Simulation summary

We ran PBEsol on the (001) face of FeTi2S2Se2 [C2/m, No. 12] (15.7 Å film) (remark: doubtful) and found that its average nearest-neighbor distance is 2.343 Å, its z_max − z_min of the slab's atomic positions is 15.23 Å and its minimum atomic pair distance r_min is 2.278 Å.
We ran PBE on the (11-20) surface of InGaAlP3 [P3m1] (4.0 Å film) and found that its average nearest-neighbor distance is 2.346 Å, its z_max − z_min of the slab's atomic positions is 2.704 Å and its minimum atomic pair distance r_min is 2.305 Å.
We ran PBEsol on the (001) face of FeB [Cmcm, No. 63] (5.9 Å film) and found that its average nearest-neighbor distance is 1.918 Å, its z_max − z_min of the slab's atomic positions is 4.351 Å and its minimum atomic pair distance r_min is 1.775 Å.
We ran r2SCAN on the (11-20) surface of Cd4SSeTe2 [R3m] (4.4 Å film) and found that its average nearest-neighbor distance is 2.613 Å, its z_max − z_min of the slab's atomic positions is 3.085 Å and its minimum atomic pair distance r_min is 2.469 Å.
We ran LDA on the (110) face of MnZnS2 [P4/mmm, No. 123] (4.9 Å film) and found that its average nearest-neighbor distance is 2.399 Å, its z_max − z_min of the slab's atomic positions is 2.822 Å and its minimum atomic pair distance r_min is 2.367 Å.
We ran PBEsol on the (11-20) face of WC-type VN [P-6m2, No. 187] (5.4 Å film) and found that its average nearest-neighbor distance is 1.944 Å, its z_max − z_min of the slab's atomic positions is 3.858 Å and its minimum atomic pair distance r_min is 1.888 Å.
When the (0001) surface of hcp Hf [P63/mmc] (17.7 Å film) is calculated with PBE, the average nearest-neighbor distance is 3.047 Å, the z_max − z_min of the slab's atomic positions is 14.95 Å and the minimum atomic pair distance r_min is 2.998 Å.
When the (010) face of Mg2Be4P3N [Cm, No. 8] (3.5 Å film) is calculated with PBEsol, the average nearest-neighbor distance is 1.962 Å, the z_max − z_min of the slab's atomic positions is 3.012 Å and the minimum atomic pair distance r_min is 1.622 Å.